| formula | symmetry | theory | result |
|---|---|---|---|
| hexagonal Ga$_5$PdY$_3$ | P-62m, No. 189 | r²SCAN | stiffness coefficient c$_{11}$ 159 GPa; stiffness coefficient c$_{12}$ 50.7 GPa; stiffness coefficient c$_{13}$ 61.0 GPa; stiffness coefficient c$_{33}$ 169 GPa; stiffness coefficient c$_{44}$ 83.2 GPa |
| monoclinic K$_4$Se$_4$H$_2$ | C2/m, No. 12 | HSE | theoretical band-gap energy 2.34 eV |
| tetragonal SnKCsF$_4$ | I4mm, No. 107 | r2SCAN+rVV10 | 5p orbital population per Cs atom (occupied states) 5.9; mean energy of the filled cesium 5p states measured from the valence band edge -7.20 eV; 3p orbital population per K atom (occupied states) 6.0; mean energy of the filled potassium 3p states measured from the valence band edge -11.99 eV; 5s orbital population per Sn atom (occupied states) 1.6; mean energy of the filled tin 5s states measured from the valence band edge -3.41 eV |
| Ti6ZnBi | Pm-3 | r²SCAN | formation energy -0.12 eV per atom |
| trigonal SnPaHgI$_6$ | P-31c, No. 163 | r2SCAN+rVV10 | 5d orbital population per Hg atom (occupied states) 10; mean energy of the filled mercury 5d states measured from the valence band edge -5.04 eV; 6d orbital population per Pa atom (occupied states) 2.4; 5f orbital population per Pa atom (occupied states) 1.8; mean energy of the filled protactinium 5f states measured from the valence band edge -0.85 eV; 5s orbital population per Sn atom (occupied states) 2.0 |
| tetragonal Ca$_5$Sb$_3$F | I4/mcm, No. 140 | r2SCAN+rVV10 | average atomic basin volume of calcium from Bader analysis 15.2 Å^3; average atomic basin volume of antimony from Bader analysis 51.7 Å^3; average atomic basin volume of fluorine from Bader analysis 15.5 Å^3 |
| Cs4RbI5 | Immm | r2SCAN+rVV10 shifted to the HSE06 gap | direct absorption onset at α = 1 μm⁻¹ 4.97 eV; theoretical absorption onset relative to the band gap 0.02 eV; direct absorption onset at α = 10 μm⁻¹ 5.43 eV; direct absorption coefficient at 589 nm 0.00 per μm; η$_{max}$ of an ideal 0.5 μm thick solar cell (direct transitions only) 0.0 % |
| tetragonal Pt$_5$PdRh$_4$ | P4/mmm, No. 123 | r²SCAN | cell volume per atom 14.7 A^3/atom |